We ran TASK on LiHg2InSe2S2 (space group P-4) (2 + 2 superlattice) and found that its me* is 0.21 m_e.
When MnCoPt2 (space group P4/mmm) is calculated with HSE (remark: not the ground state), the N(E) within ~0.4 eV of EF is 0.337 states/eV per atom, the spin polarization near the Fermi level is -28.11 % and the maximum atom-resolved spin moment is 4.158 μ_B.
We ran r²SCAN on Nb2V2PdIn (space group Cmmm) (1 + 1 superlattice) and found that its average volume per atom is 16.4 A^3/atom.
When MoWSiGe3 (space group Cm) (2 + 2 superlattice) is calculated with PET-MAD-S 1.6 (machine-learned potential), the bulk elastic modulus is 173 GPa.
We ran HSE on Mo2FeCoIr4 (space group Pmmm) (1 + 1 superlattice) and found that its formation energy per atom is 0.09 eV/atom.
We ran HSE on Hf4Cr2ZnCd (space group Pmmm) (1 + 1 superlattice) and found that its N(E) within ~0.4 eV of EF is 0.599 states/eV per atom.
We ran r²SCAN on Y2BiO2 (space group I4/mmm) and found that its theoretical bandgap is 0.00 eV. When it is measured, the band gap is 0 eV (a metal, no gap).
We ran DD-r²SCANH on SnPbO2 (space group Pmn21) (2 + 2 superlattice) and found that its theoretical bandgap is 2.51 eV.
When Pt2Cu3Ag3 (space group R-3m) (1 + 1 superlattice) is calculated with vdW-DF2 (remark: doubtful: it includes the strain energy of another functional's geometry), the formation energy per atom is 0.11 eV/atom.
When Nb3V3Ru2 (space group Amm2) (1 + 1 superlattice) is calculated with GGA-PBEsol, the theoretical bandgap is 0.00 eV.
We ran PBEsol+DMFT on TaNbCo4 (space group F-43m) (1 + 1 superlattice) and found that its maximum long-time d-shell magnetic moment in the paramagnetic phase is 0.230 μ_B, its largest equal-time local magnetic moment of any d shell is 1.746 μ_B and its quasiparticle mass enhancement is 1.373.
When La2Lu2Ge2O (space group I4/mmm) is calculated with HSE12s, the theoretical bandgap is 0.00 eV.
When BiSbTe2Se2 (space group C2/m) (2 + 2 superlattice) is calculated with GGA-PBEsol, the mass per unit volume is 6.414 g/cm^3, the average nearest-neighbour interatomic distance is 2.708 angstrom, the length of lattice vector a is 16.42 angstrom, the unit-cell edge length b is 4.245 angstrom, the lattice parameter c is 11.82 angstrom and the β angle of the conventional unit cell is 110.7 deg.
We ran HSEsol on CrHfCN (space group Pmma) (2 + 2 superlattice) and found that its maximum atom-resolved spin moment is 2.573 μ_B.
When CoNiPt2 (space group Pmmm) (2 + 2 superlattice) is calculated with GGA-PBEsol, the average volume per atom is 12.9 A^3/atom.
We ran evGW0@r²SCAN on MgSnO3 (space group Cmcm) and found that its onset of the high-absorption region (α ≥ 10/μm) is 5.509 eV, its reflectivity at 589 nm is 8.905 %, its index of refraction n for 589 nm light is 1.851, its imaginary part of the refractive index at 589 nm is 0.000, its index of refraction n for 193 nm light is 2.097 and its imaginary part of the refractive index at 193 nm is 0.277.